Simulation summary

We ran HSE06 + spin-orbit coupling on the interface of GaAs with Zn0.625Mg0.375Se grown on GaAs(110) (remark: this method failed a lab check: barrier for electrons) and found that its conduction band offset ΔEc (positive if lower in the first layer) is 0.155 eV.

We ran HSE06 + spin-orbit coupling on the interface of Zn0.5Cd0.5Se with Zn0.1875Cd0.0625Mg0.75Se grown on InP(001) and found that its conduction band offset ΔEc (positive if lower in the first layer) is 0.707 eV, its valence band offset ΔEv (positive if lower in the second layer) is 0.602 eV, its calculated Eg(first layer) is 1.75 eV and its calculated Eg(second layer) is 3.06 eV.

When the interface of In0.25Ga0.75As0.1875Sb0.8125 with In0.25Al0.75As grown on In0.625Al0.375As(001) is calculated with HSE06 + spin-orbit coupling, the conduction band offset ΔEc (positive if lower in the first layer) is 0.244 eV, the valence band offset ΔEv (positive if lower in the second layer) is 1.03 eV, the calculated Eg(first layer) is 0.405 eV and the calculated Eg(second layer) is 1.68 eV.

We ran HSE06 + spin-orbit coupling on the interface of Hg0.0625Zn0.9375Te with MgSe grown on Zn0.875Cd0.125Te(001) and found that its conduction band offset ΔEc (positive if lower in the first layer) is -0.0387 eV, its valence band offset ΔEv (positive if lower in the second layer) is 1.63 eV, its calculated Eg(first layer) is 1.74 eV and its calculated Eg(second layer) is 3.33 eV.

When the interface of β-Ga2O3 with β-Al1.5Ga0.5O3 grown on β-Al0.25Ga1.75O3(010) is calculated with a dielectric-dependent hybrid + spin-orbit coupling, the conduction band offset ΔEc (positive if lower in the first layer) is 1.46 eV, the calculated Eg(first layer) is 5.11 eV and the calculated Eg(second layer) is 6.71 eV.

When In0.6875Ga0.3125As/In0.3125Al0.6875As on In0.3125Al0.6875As(001) is calculated with HSE06 + spin-orbit coupling, the conduction band offset ΔEc (positive if lower in the first layer) is 0.922 eV, the valence band offset ΔEv (positive if lower in the second layer) is 0.462 eV, the calculated Eg(first layer) is 0.498 eV and the calculated Eg(second layer) is 1.88 eV.

When the interface of ZnO with Cd0.1875Zn0.8125O grown on ZnO(10−10) is calculated with HSE06 + spin-orbit coupling, the conduction band offset ΔEc (positive if lower in the first layer) is -0.426 eV, the calculated Eg(first layer) is 2.47 eV and the calculated Eg(second layer) is 1.95 eV.

When the interface of β-Al0.25Ga1.75O3 with β-Al1.25In0.5Ga0.25O3 grown on β-Al0.25Ga1.75O3(−201) is calculated with a dielectric-dependent hybrid + spin-orbit coupling, the conduction band offset ΔEc (positive if lower in the first layer) is 0.417 eV, the calculated Eg(first layer) is 5.31 eV and the calculated Eg(second layer) is 5.58 eV.

We ran HSE06 + spin-orbit coupling on the interface of Si0.09375Ge0.90625 with Si0.84375Ge0.15625 grown on Si0.375Ge0.625(001) and found that its conduction band offset ΔEc (positive if lower in the first layer) is -0.590 eV, its valence band offset ΔEv (positive if lower in the second layer) is 0.553 eV, its calculated Eg(first layer) is 0.802 eV and its calculated Eg(second layer) is 0.765 eV.

When the interface of InAs with In0.5Al0.5As0.75Sb0.25 grown on InAs0.625P0.375(001) is calculated with HSE06 + spin-orbit coupling, the conduction band offset ΔEc (positive if lower in the first layer) is 0.709 eV, the valence band offset ΔEv (positive if lower in the second layer) is 0.0400 eV, the calculated Eg(first layer) is 0.312 eV and the calculated Eg(second layer) is 1.06 eV.

When the interface of In0.125Ga0.875As with Al0.125Ga0.875As grown on GaAs(001) is calculated with HSE06 + spin-orbit coupling, the conduction band offset ΔEc (positive if lower in the first layer) is 0.217 eV, the valence band offset ΔEv (positive if lower in the second layer) is 0.133 eV, the calculated Eg(first layer) is 1.09 eV and the calculated Eg(second layer) is 1.44 eV.

When the interface of ZnSe0.5Te0.5 with Zn0.9375Mg0.0625Se grown on GaAs(001) is calculated with HSE06 + spin-orbit coupling, the conduction band offset ΔEc (positive if lower in the first layer) is -0.344 eV, the valence band offset ΔEv (positive if lower in the second layer) is 0.799 eV, the calculated Eg(first layer) is 1.92 eV and the calculated Eg(second layer) is 2.37 eV.

When the interface of Ge0.875Sn0.125 with Si0.59375Ge0.40625 grown on Si0.59Ge0.41(001) is calculated with HSE06 + spin-orbit coupling, the conduction band offset ΔEc (positive if lower in the first layer) is -0.160 eV, the valence band offset ΔEv (positive if lower in the second layer) is 0.873 eV and the calculated Eg(second layer) is 0.978 eV.

We ran HSE06 + spin-orbit coupling on the interface of In0.4375Ga0.5625As with In0.375Al0.625As0.625P0.375 grown on In0.5Al0.5As(001) and found that its conduction band offset ΔEc (positive if lower in the first layer) is 0.731 eV, its valence band offset ΔEv (positive if lower in the second layer) is 0.387 eV, its calculated Eg(first layer) is 0.645 eV and its calculated Eg(second layer) is 1.76 eV.

We ran HSE06 + spin-orbit coupling on In0.5Al0.0625Ga0.4375As/Al0.625Ga0.375As0.375Sb0.625 on InP(001) and found that its conduction band offset ΔEc (positive if lower in the first layer) is 0.935 eV, its valence band offset ΔEv (positive if lower in the second layer) is -0.292 eV, its calculated Eg(first layer) is 0.742 eV and its calculated Eg(second layer) is 1.38 eV.

When β-Al0.25Ga1.75O3/β-Al1.25Ga0.75O3 on β-Al1.25Ga0.75O3(001) is calculated with a dielectric-dependent hybrid + spin-orbit coupling, the conduction band offset ΔEc (positive if lower in the first layer) is 1.03 eV, the calculated Eg(first layer) is 5.49 eV and the calculated Eg(second layer) is 6.70 eV.

We ran HSE06 + spin-orbit coupling on the interface of In0.375Ga0.625As0.875Sb0.125 with Al0.625Ga0.375As0.4375Sb0.5625 grown on InP(001) and found that its conduction band offset ΔEc (positive if lower in the first layer) is 1.01 eV, its valence band offset ΔEv (positive if lower in the second layer) is -0.0260 eV, its calculated Eg(first layer) is 0.502 eV and its calculated Eg(second layer) is 1.49 eV.

We ran HSE06 + spin-orbit coupling on the interface of InAs with AlAs0.25Sb0.75 grown on In0.75Al0.25As(001) and found that its conduction band offset ΔEc (positive if lower in the first layer) is 1.19 eV, its valence band offset ΔEv (positive if lower in the second layer) is -0.0842 eV, its calculated Eg(first layer) is 0.316 eV and its calculated Eg(second layer) is 1.42 eV.

When the interface of CdSe with MgSe grown on InP(001) is calculated with HSE06 + spin-orbit coupling, the conduction band offset ΔEc (positive if lower in the first layer) is 1.30 eV, the valence band offset ΔEv (positive if lower in the second layer) is 0.919 eV, the calculated Eg(first layer) is 1.30 eV and the calculated Eg(second layer) is 3.52 eV.

We ran HSE06 + spin-orbit coupling on the interface of Zn0.4375Cd0.5625Se with CdS grown on Zn0.4375Cd0.5625Se(001) and found that its conduction band offset ΔEc (positive if lower in the first layer) is -0.135 eV, its valence band offset ΔEv (positive if lower in the second layer) is 0.514 eV, its calculated Eg(first layer) is 1.69 eV and its calculated Eg(second layer) is 2.07 eV.

We ran HSE06 + spin-orbit coupling on the interface of ZnS0.5Te0.5 with In0.625Al0.375P grown on In0.95Ga0.05P(110) (remark: this method failed a lab check: barrier for electrons) and found that its conduction band offset ΔEc (positive if lower in the first layer) is -0.139 eV.

We ran HSE06 + spin-orbit coupling on the interface of In0.3125Ga0.6875As0.5625Sb0.4375 with AlAs0.9375Sb0.0625 grown on In0.25Al0.75As(001) and found that its conduction band offset ΔEc (positive if lower in the first layer) is 0.230 eV, its valence band offset ΔEv (positive if lower in the second layer) is 1.05 eV, its calculated Eg(first layer) is 0.466 eV and its calculated Eg(second layer) is 1.75 eV.

When the interface of Si0.8125Ge0.1875 with Si0.6875Ge0.3125 grown on Si0.75Ge0.25(001) is calculated with HSE06 + spin-orbit coupling, the conduction band offset ΔEc (positive if lower in the first layer) is 0.108 eV, the valence band offset ΔEv (positive if lower in the second layer) is -0.106 eV, the calculated Eg(first layer) is 1.01 eV and the calculated Eg(second layer) is 1.01 eV.

We ran HSE06 + spin-orbit coupling on the interface of In0.5Al0.5As with In0.5625Al0.1875Ga0.25P grown on InP(001) and found that its conduction band offset ΔEc (positive if lower in the first layer) is 0.0973 eV, its valence band offset ΔEv (positive if lower in the second layer) is 0.105 eV, its calculated Eg(first layer) is 1.43 eV and its calculated Eg(second layer) is 1.63 eV.